Calculated properties

ordered Ta₀.₅Nb₀.₅P (space group P6̄m2), biaxially strained by +1.5% in the (0001) plane by PBEsol => ε⊥ (normal to the (0001) plane) -1.088 %
CdZn2S3 (space group P3m1), +1.2% biaxial strain in the (0001) plane by PBE => ε⊥ (normal to the (0001) plane) -0.773 %
RuIr₃O₈ (space group R3̄), biaxially strained by -1.6% in the (0001) plane by PBE => ε⊥ (normal to the (0001) plane) 1.161 %
hexagonal diplatinum silicide, biaxially strained by +2.4% in the (0001) plane by PBEsol => ε⊥ (normal to the (0001) plane) -3.721 %
InAl₂N₃ (space group P3m1), biaxially strained by -3% in the (0001) plane by PBEsol => ε⊥ (normal to the (0001) plane) 1.404 %
alpha-chromic oxide, biaxially strained by -2% in the (0001) plane by PBEsol => ε⊥ (normal to the (0001) plane) 2.180 %
NiAs-type titanium arsenide, biaxially strained by -0.8% in the (0001) plane by r²SCAN => ε⊥ (normal to the (0001) plane) 0.748 %
AlBiO3 (space group R-3), +2.4% biaxial strain in the (0001) plane by PBE+D3(BJ) (remark: doubtful: the reference from which the result counts may be unsound) => ε⊥ (normal to the (0001) plane) -5.998 %
W₂Mo₅N₇ (space group P6̄m2), biaxially strained by -0.75% in the (0001) plane by PBE => ε⊥ (normal to the (0001) plane) 0.506 %
Sb2SeTe2 (space group R3m), -1.6% biaxial strain in the (0001) plane by PBE+D3(BJ) => ε⊥ (normal to the (0001) plane) 1.756 %
Ta₂MoCo₉ (space group R3m), biaxially strained by +0.8% in the (0001) plane by PBEsol => ε⊥ (normal to the (0001) plane) -0.499 %
NiHgAl₄ (space group R3̄m), biaxially strained by -1% in the (0001) plane by PBEsol => ε⊥ (normal to the (0001) plane) 1.051 %
Mg8S4Se3Te (space group P3m1), +2.25% biaxial strain in the (0001) plane by PBE => ε⊥ (normal to the (0001) plane) -1.722 %
ordered Ga₀.₅Al₁.₅O₃ (space group R3), biaxially strained by +2.4% in the (0001) plane by PBE => ε⊥ (normal to the (0001) plane) -1.228 %
cesium antimony iodide (space group P3̄m1), biaxially strained by +1.6% in the (0001) plane by PBE => ε⊥ (normal to the (0001) plane) -1.159 %
BaAlSiH (space group P3m1), -2.4% biaxial strain in the (0001) plane by PBEsol => ε⊥ (normal to the (0001) plane) 2.059 %
ordered Al₀.₅In₀.₅N (space group R3m), biaxially strained by +1% in the (0001) plane by PBEsol => ε⊥ (normal to the (0001) plane) -0.510 %
GeCrTe₃ (space group R3̄), biaxially strained by -2% in the (0001) plane by PBE+D3(BJ) => ε⊥ (normal to the (0001) plane) 2.091 %
Zn₂PBr (space group R3m), biaxially strained by +2% in the (0001) plane by PBE+D3(BJ) => ε⊥ (normal to the (0001) plane) -1.062 %
wurtzite beryllium telluride, biaxially strained by -2.25% in the (0001) plane by PBEsol => ε⊥ (normal to the (0001) plane) 0.782 %
Zr₂TiN₃ (space group P3̄m1), biaxially strained by -0.5% in the (0001) plane by PBEsol => ε⊥ (normal to the (0001) plane) 0.436 %
DyFeCo4 (space group P-6m2), -0.5% biaxial strain in the (0001) plane by PBEsol => ε⊥ (normal to the (0001) plane) 0.394 %
ordered AlAs₀.₅Sb₀.₅ (space group P3m1), biaxially strained by -3% in the (0001) plane by r²SCAN => ε⊥ (normal to the (0001) plane) 1.357 %
ordered Sn₀.₂Si₀.₈ (space group R3m), biaxially strained by +0.75% in the (0001) plane by PBEsol => ε⊥ (normal to the (0001) plane) -0.350 %